With rev-vdW-DF2, we obtain for ordered PtTe0.5Se0.5S (No. 156) (1/1 superlattice) a mean density of states in a window of roughly ±0.4 eV centred on E_F of 0.293 states/eV per atom.
With r2SCAN, we obtain for NbVCr4 (F-43m) (1 + 1 superlattice) a mean density of states in a window of roughly ±0.4 eV centred on E_F of 1.107 states/eV per atom.
With PBEsol, we obtain for the zirconium nickel gold silicide ZrNiAuSi2 (No. 119) a mean density of states in a window of roughly ±0.4 eV centred on E_F of 0.386 states/eV per atom.
Calculations on the Sc-Ti-Au compound ScTiAu2 (No. 25) (1/1 superlattice) with HSEsol yield a mean density of states in a window of roughly ±0.4 eV centred on E_F of 0.442 states/eV per atom, a spin polarisation in the vicinity of the Fermi level of -8.08 %, a largest normal-mode wavenumber at the simulation cell's Brillouin-zone center of 229.4 cm^-1 and a highest spin magnetic moment among all atomic sites of 0.827 μB.